When monoclinic NaFe(SeO4)2 (C2/m) is calculated with r2SCAN+U, the largest sphere-integrated spin magnetic moment is 4.02 μ_B.

When ScHf2Ru4Al (R-3m) is calculated with DFT-r2SCAN, the worst-axis ρ0λ is 14.0 ×10⁻¹⁶ Ω m².

We ran r2SCAN+U+rVV10 on monoclinic manganese neptunium chloride MnNpCl5 (C2/c) and found that its formation energy is -1.95 eV atom⁻¹.

We ran DFT-r2SCAN on orthorhombic vanadium tungsten boride VW3B4 (Pmm2) and found that its D(EF) is 0.41 per eV per atom.

When orthorhombic Zr-Pd-Zn compound Zr2PdZn3 (Fmmm) is calculated with DFT-r2SCAN, the Zr 4d projected DOS at the Fermi level (states/eV per Zr atom) is 0.97, the Pd 4d projected DOS at the Fermi level (states/eV per Pd atom) is 0.20 and the Zn 3d projected DOS at the Fermi level (states/eV per Zn atom) is 0.013.

We ran DFT-r2SCAN on La2Cu7Zn3 (P2/m) and found that its interband part of Im ε(ω) at a photon energy of 3 eV is 9.9 and its interband part of Im ε(ω) at a photon energy of 5 eV is 7.8.

We ran r2SCAN+U+rVV10 on CeNiBr6 (P-31m) and found that its formation energy is -1.29 eV atom⁻¹.

When K6PbI8 (Fm-3m) is calculated with r2SCAN+rVV10, the computed bandgap energy is 3.81 eV.

We ran DFT-r2SCAN on Cs3AcSb2O8 (P-3m1) and found that its electron DOS effective mass is 0.48 mₑ, its effective density of states at the conduction band edge at room temperature is 8.2e+18 cm⁻³, its ΔE to next CB is 1.15 eV, its valence-band hole effective mass is 7.8 mₑ, its valence-band density-of-states effective mass is 12 mₑ and its Nv at room temperature is 9.9e+20 cm⁻³.

When orthorhombic calcium rhodium antimonide CaRhSb (Pnma) is calculated with DFT-r2SCAN, the minimum rhodium–antimony bond distance d_min is 2.66 Å and the minimum calcium–rhodium bond distance d_min is 3.11 Å.

When orthorhombic Cu-Ag compound Cu3Ag (Cmmm) is calculated with DFT-r2SCAN, the interband part of Im ε(ω) at a photon energy of 0.5 eV is 26, the interband part of Im ε(ω) at a photon energy of 0.75 eV is 7.0, the interband part of Im ε(ω) at a photon energy of 1 eV is 3.1, the interband part of Im ε(ω) at a photon energy of 1.25 eV is 1.7, the interband part of Im ε(ω) at a photon energy of 1.5 eV is 1.1 and the interband part of Im ε(ω) at a photon energy of 2 eV is 5.8.

When monoclinic Sc-Co-Ru compound Sc8Co2Ru (C2/m) is calculated with DFT-r2SCAN, the Re εr at 633 nm wavelength is 7.1 and the imaginary part of the dielectric constant at a wavelength of 633 nm is 19.

We ran DFT-r2SCAN on Sc8Ni2Zn (C2/m) and found that its atomic volume is 20.8 Å³/atom.

We ran r2SCAN shifted to the HSE06 gap on monoclinic sodium neptunium sulfide Na3NpS4 (P2/c) and found that its static index of refraction (electronic only) is 2.78, its electronic part of the relative permittivity (εel) is 7.71, its optical constant n at 589 nm is 2.60, its long-wavelength birefringence is 0.848, its optical birefringence at 589 nm is 1.472 and its photon energy at which the direct absorption coefficient reaches 1 μm⁻¹ is 1.21 eV.

We ran DFT-r2SCAN on monoclinic Ca-Ir-Ga compound Ca2Ir2Ga3 (C2/m) and found that its formation energy is -0.68 eV atom⁻¹.

When Ba3Pd4In4 (I-43m) is calculated with DFT-r2SCAN, the formation energy is -0.64 eV atom⁻¹.